First-principles data

We ran DFT-PBEsol on Cu6NiSc2 (space group C2/m, monoclinic) and found that its lowest zone-centre optic mode frequency (negative when imaginary) is 109.3 cm^-1.
We ran rVV10 on Sb2SSe2 (space group R3m, rhombohedral) and found that its lowest zone-centre optic mode frequency (negative when imaginary) is 46.15 cm^-1.